vdW-DF-cx gives triclinic H4Mn2P2SO9 (P1, #1) (far pair) (remark: not the ground state; doubtful: it includes the strain energy of another functional's geometry) a pair interaction energy E_int (negative values indicate attraction) of 0.662 eV.

BEEF-vdW predicts that Nb12Al13Co (P1) (middle pair) (remark: doubtful: it includes the strain energy of another functional's geometry) has a pair interaction energy E_int (negative values indicate attraction) of 0.250 eV.